the aqueous cleavage of the W-O bond of WO2(OH)-OWO2OH (a cluster model of WO3) by NH2OH (by its O), 3 further explicit waters, etchant at 1 mol/L, a path on which the metal first binds the new group; ωB97M-V/SMD//B3LYP-D4 (remark: this method missed its lab check; the metal has fewer neighbors than in many solids, so may react far more easily than its film; the metal may hold too few waters; ωB97M-V's barriers on metals are below measured ones; forms with a further bridge, which can be much lower, were left out); continuum solvation contribution to the Gibbs energy of activation at 25 °C: 29.0 kJ/mol; vibrational zero-point term in the activation Gibbs energy at T = 25 °C: -4.3 kJ/mol; thermal enthalpy contribution to the Gibbs free energy of activation at 25 °C: -2.0 kJ/mol; −TΔS contribution to ΔG‡ at 25 °C: 4.0 kJ/mol
COOH* → CO* + OH* on HfSi(210) (Si-term., b < c < a); rev-vdW-DF2 (remark: this method missed its lab check); forward barrier Ea,fwd, referenced to the adsorbed reactant: 0.24 eV
vacant As site near the interface of Al2O3 with As-terminated In0.5Ga0.5As(001), 6.8 Å into the In0.5Ga0.5As from interface 1, the upper As-terminated (001) face of In0.5Ga0.5As against Al2O3, at a site bonded to 2 Ga + 2 In; DFT (r2SCAN) (remark: one site in one model; one charge is only metastable; includes a wider rearrangement of the stack; the same calculation in HSE06 missed its lab check); (-1/-2) charge transition level above the VBM of In0.5Ga0.5As: 0.79 eV
an α-In2Se3-type monolayer of Ga2Se2Te (Se-Ga-Se-Ga-Te from the bottom), the polar form is the one with its fourfold metal below, in a form with sixfold metals and the middle anion centred (AbCaB), on its own relaxed lattice; DFT-LDA (remark: not checked against measurements; rough, as the gap is nearly or fully closed; the gap closes away from the polar form, so it's sensitive to the k-mesh); total energy minus that of the polar structure: 189.00 meV per 5-atom cell